{"formula": "beta-Ga2O3", "sg": "C2/m", "case": "Sr on Ga's site, charge +2, spin 3/2, on the Ga site with 6 O at a mean 2.00 Å, about Cs symmetry, nucleus: Sr with 7 O at 2.33 to 2.76 Å, part of the defect, 2.38 Å from the atom with the most spin", "xc": "r²SCAN on HSE06 geometries", "remark": "a lower, rearranged state exists; a state with opposed spins is lower; the ground state is unsure", "quadrupole coupling eQVzz/h of ⁸⁷Sr [MHz]": -38.9, "net spin on the atom (in its Voronoi cell) [electrons]": 0.017}
{"formula": "γ-InSe:Sn (R3m) with 6.25% of In replaced by Sn (1.1 × 10^21 cm^-3)", "case": "bulk layered material, dopants in the neutral charge state, periodically repeated, on the site beside 3 Se and 1 In above the midplane of its layer (along z), pristine-host r2SCAN+rVV10 cell, 3m point symmetry, without SOC", "xc": "HSE06 on r²SCAN+rVV10 geometries", "remark": "not checked against measurements; another form is close in energy, and other methods may prefer it; unreliable, as the coarse k-mesh may polarize the carriers falsely; its carriers are neither clearly free nor bound", "spin splitting of the valence band edge (minority minus majority) [eV]": 0.019}
{"formula": "cubic Y2O3", "sg": "Ia-3", "case": "Si(Y), charge +2, spin 1/2, on the Y site with 6 O at a mean 2.28 Å, about C1 symmetry, nucleus: O with 1 Si at 1.68 Å and 3 Y at 2.53 to 2.79 Å, 2.92 Å from the atom with the most spin", "xc": "HSE", "net p spin on the atom (in its PAW sphere) [electrons]": 0.024}
{"formula": "substitutional Sc at the Al site 5.5 Å below the Al-terminated γ-TiAl(110) surface", "case": "indices in the basis of the four-atom cell's lattice vectors", "xc": "rev-vdW-DF2", "height of Sc above the clean surface's top atoms [Å]": -5.49, "displacement of Sc from the lattice site [Å]": 0.06, "distance from Sc to the nearest Al [Å]": 2.86, "distance from Sc to the nearest Ti [Å]": 2.86, "Bader charge of Sc [e]": 0.92, "largest displacement of a host atom [Å]": 0.11}